Simulation summary

We ran DFT-LDA on Sr₃SO₆ [Cmcm, #63] (under 2 GPa pressure) and found that its calculated minimum direct energy gap is 1.702 eV.
We ran MACE-MPA-0 (machine-learned potential) on KRbCu₂O₃ [R3̄m, #166] and found that its atomic volume is 25.5 Å3/atom.
We ran PBE0@PBE on Bi₂TaNbO₈ [Pm, #6] (uniaxial [100] strain of -1.5%) and found that its calculated minimum direct energy gap is 4.692 eV.
When K2ClBr [C2/m] is calculated with r2SCAN meta-GGA, the average electron effective mass is 0.42 m_e.
When BaSrTi₂O₆ [Amm2, #38] is calculated with DFT (PBEsol), the ΔHf is -3.25 eV/atom.
When WMoO₆ [P4mm, #99] (-2.4% (001) biaxial strain) is calculated with DFT (PBEsol) (remark: without LO-TO splitting), the highest Γ-point phonon frequency is 1082 cm⁻¹.
We ran MACE-MPA-0 (machine-learned potential) on WCoSi2 [P4/mmm] and found that its ΔHf is -0.15 eV/atom.
When Sc₃Zr₂N₃O₄ [Immm, #71] is calculated with DFT (PBEsol), the ΔHf is -2.19 eV/atom.